crystal  symmetry  case  theory  remark  result
Ag1 O4 Ru1  P-1  (010) surface, 4.8 Å thick layer  HSE12s  -  ionization potential 6.29 eV
Cl6 K2 Sn1 Sr1  R3  Na_K (site 2 of 2), 1 of 6 replaced  MACE-MPA-0 (machine-learned potential)  -  substitution energy 0.44 eV
As2 Hf1 Mg1  R-3m  -  SevenNet-l3i5 (machine-learned potential)  -  volume 20.6 Å³ per atom
Al6 Au2 Ba2 Si3  I4mm  neutral V_Si (site 2 of 3), 26-site supercell, all Δμ = 0 relative to the elemental phases  r²SCAN+SOC  doubtful: it includes the strain energy of another functional's geometry  defect formation energy 0.84 eV
InGaPSb  P3m1  -  r2SCAN meta-GGA  -  calculated widest gap near the Fermi level 0.298 eV; calculated gap between filled and empty levels 0.298 eV
Pd2 Zn2 Zr1  -  (100) slab, ca. 11 Å thick, in the ordered crystal's own setting  rev-vdW-DF2  -  work function 4.72 eV
Mg3BN3 (magnesium boron nitride)  P6_3/mmc  -  vdW-DF-cx  -  calculated widest gap near the Fermi level 1.419 eV; calculated gap between filled and empty levels 1.419 eV
delafossite LaCuO2  -  Mo_La, 1 of 13 replaced  HSE06 hybrid DFT  doubtful: differences from other cells or methods may come from unequal k-meshes, smearings or other settings  largest spin moment on one atom 2.509 μB
HfAsO4F  C2/m  -  B3LYP  -  calculated widest gap near the Fermi level 7.065 eV; calculated gap between filled and empty levels 7.065 eV
Mo2 Ti1  P-3m1  (10-11) surface, 8.9 Å thick layer  HSE03  -  calculated band gap 0.00 eV
Al4 As5 Ga2 Sb1  Cm  Si_As (site 2 of 5), 1 of 15 replaced  HSE06 hybrid DFT  doubtful: the k-mesh, or the interpolation on it, may be too coarse  calculated widest gap near the Fermi level 1.389 eV
Mg1 Ni1 O7 P2  C2  neutral V_O (site 3 of 4), periodic cell with 33 atoms  HSE06 hybrid DFT  -  calculated gap between filled and empty levels 3.717 eV; net spin moment of the cell 6 μB; largest spin moment on one atom 1.782 μB
NbMoSi  Pnma  -  r2SCAN meta-GGA  -  lattice constant a 6.802 Å; lattice constant b 3.386 Å; lattice constant c 8.065 Å; density 7.758 g/cm³; mean distance to the nearest neighbour 2.524 Å; shortest distance between two atoms 2.473 Å
Ti2Rh  I4/mmm  In substituting for Rh, 20% In  r2SCAN meta-GGA  -  lattice constant a 3.106 Å; lattice constant c 9.841 Å; mean distance from the doped site to its 8 nearest neighbours 2.781 Å; change in volume per atom 4.109 %
Ti2MoAu  P4/mmm  (110) surface, 11.3 Å film  WC  -  calculated band gap 0.00 eV
Rh1 Ru1 Sn1 Zn1  F-43m  -  r2SCAN meta-GGA  -  density of states within about 0.2 eV of the Fermi level 0.285 states/eV per atom; mean Fermi velocity 7.939 10⁵ m/s
C8 Si5 W3  Cm  neutral V_W (site 2 of 3), 32-site supercell, all Δμ = 0 relative to the elemental phases  r²SCAN+SOC  doubtful: it includes the strain energy of another functional's geometry  defect formation energy 1.93 eV
MgCdZnTe3  -  (010) film, about 9 Å thick (on the ordered crystal's own axes)  GAM  -  calculated smallest direct gap 1.978 eV
In6 O12 Re1  R-3  neutral H_i, periodic cell with 38 atoms  HSE06 hybrid DFT  -  calculated gap between filled and empty levels 1.588 eV; net spin moment of the cell 3 μB; largest spin moment on one atom 1.707 μB
Sn5SSe4  C2/m  (110) surface, 7.9 Å film  r2SCAN meta-GGA  -  calculated smallest direct gap 0.831 eV
Cs3 O4 Os1  I4/mmm  neutral V_O, periodic cell with 32 atoms  r2SCAN meta-GGA  -  mean outward shift of the defect site's first shell of neighbours 0.357 Å; largest shift of a host atom 0.556 Å
HfZrBi  I4mm  -  MACE-MPA-0 (machine-learned potential)  without LO-TO splitting  top optical phonon 141 cm⁻¹
Bi2SSe2  R3m  sheet, 2 layers  MACE-MPA-0+D3(BJ) (machine-learned potential)  -  cleavage energy 0.35 J/m²
LaPtCu4  F-43m  neutral La vacancy, 24-atom cell, from the pure elements  PET-OMat-S (machine-learned potential)  -  defect formation energy 3.54 eV